Computed values

## BaSr2O3 [Immm]
AFQMC results
atomization energy per atom: 5.163 eV per atom

## Al2CO [I-42d]
AFQMC results
atomization energy per atom: 5.793 eV per atom

## SnSiS4 [I-4]
AFQMC results
atomization energy per atom: 3.986 eV per atom

## SrCa2As2 (strontium calcium arsenide) [P-3m1]
AFQMC results
atomization energy per atom: 3.536 eV per atom

## AlB2As3 [I-4m2]
AFQMC results
atomization energy per atom: 4.200 eV per atom

## rock-salt CdS [Fm-3m]
AFQMC results
atomization energy per atom: 2.776 eV per atom
experiment: CdS (phase not stated): cohesive energy 132 kcal/mol (four-coordinate structure)

## LiN3 [I4/mcm]
AFQMC results
atomization energy per atom: 4.002 eV per atom

## AlSbO4 [Cmmm]
AFQMC results
atomization energy per atom: 5.227 eV per atom